1. silanol-terminated SiO2(101) in the α-cristobalite structure, αOH = 4.9 OH/nm² (single silanols only), reaction O-SiMe2(NMe2)* + H → O-SiMe(NMe2)(CH2)* + H2 (hydrogen abstraction by a radical; following O-H* + SiMe2(NMe2)2 → O-SiMe2(NMe2)* + HNMe2; the grafted Si is bonded to one O of the surface), slab model with a 1.63 nm² lateral cell: transition-state theory on ωB97M-V//r2SCAN+rVV10 (remark: not checked against measurements) log10(rate/s⁻¹) per free site from the gas at 1 Torr, 100 °C -0.4, log10(rate/s⁻¹) per free site from the gas at 1 Torr, 200 °C 0.8, log10(rate/s⁻¹) per free site from the gas at 1 Torr, 300 °C 1.6, log10(rate/s⁻¹) per free site from the gas at 1 Torr, 400 °C 2.2
2. clean Ge(001)-(2×1) under −3.0% biaxial strain, reaction SiH3CH3(g) → SiH2CH3* + H* (dissociative adsorption) at the two atoms of one dimer (bare Ge and bare Ge), slab model with a 2.41 nm² lateral cell: transition-state theory on r2SCAN+rVV10 (remark: this method missed its lab check on barriers) log10(rate/s⁻¹) per free site from the gas at 1 Torr, 300 °C 0.4, log10(rate/s⁻¹) per free site from the gas at 1 Torr, 400 °C 0.7, log10(rate/s⁻¹) per free site from the gas at 1 Torr, 500 °C 0.9, log10 of the rate constant in s⁻¹ from the adsorbed state at 300 °C 7.0, log10 of the rate constant in s⁻¹ from the adsorbed state at 400 °C 7.8, log10 of the rate constant in s⁻¹ from the adsorbed state at 500 °C 8.4
3. Si(100)-(2×1) passivated with one F per dimer atom (two per dimer), etch step (*Si)2SiF2 + HF(g) → (*Si)SiF3 + *SiH (HF breaking the Si-Si back bond; once the site has reacted with 1 F2), periodic surface cell, 1.18 nm² in area: transition-state theory on RPBE//r2SCAN+rVV10 (remark: r2SCAN+rVV10 missed its lab check on barriers) log10(rate/s⁻¹) per free site, from the gas at 1 Torr and 25 °C -20.9, log10(rate/s⁻¹) per free site, from the gas at 1 Torr and 250 °C -10.8, log10(rate/s⁻¹) per free site, from the gas at 1 Torr and 600 °C -5.4
4. clean Si(001)-2×1, reaction SiH3CH3(g) → SiH2CH3* + H* (dissociative adsorption; SiH2CH3 goes to the Ge atom and H to the Si atom) at neighbouring atoms of two dimers in one row (bare Si and bare Ge), 2.36 nm² cell: transition-state theory on r2SCAN+rVV10 (remark: this method missed its lab check on barriers; a state with two lone dangling bonds may have a lower, spin-polarized form) log10(rate/s⁻¹) per free site from the gas at 1 Torr, 400 °C 1.7, log10(rate/s⁻¹) per free site from the gas at 1 Torr, 600 °C 1.8, log10(rate/s⁻¹) per free site from the gas at 1 Torr, 800 °C 1.9, log10(rate/s⁻¹) per free site from the gas at 1 Torr, 1000 °C 2.0, log10 of the rate constant in s⁻¹ from the adsorbed state at 400 °C 8.3, log10 of the rate constant in s⁻¹ from the adsorbed state at 600 °C 9.2
5. beta-Si3N4 (0001) surface bearing 6.0 NH2 and 6.0 NH per nm², etch step (*N)Si(OH)3 + HCOOH(g) → *NH + Si(OCHO)(OH)3(g) (HCOOH breaking the last Si-N back bond; once the site has reacted with 2 H2O), periodic surface cell, 1.50 nm² in area: transition-state theory on ωB97M-V//r2SCAN+rVV10 (remark: r2SCAN+rVV10 missed its lab check on barriers) log10(rate/s⁻¹) per free site, from the gas at 1 Torr and 250 °C -8.3, log10(rate/s⁻¹) per free site, from the gas at 1 Torr and 600 °C -4.9, log10 of the rate constant (s⁻¹) from the adsorbed state at 25 °C -15.6, log10 of the rate constant (s⁻¹) from the adsorbed state at 250 °C -3.7, log10 of the rate constant (s⁻¹) from the adsorbed state at 600 °C 2.6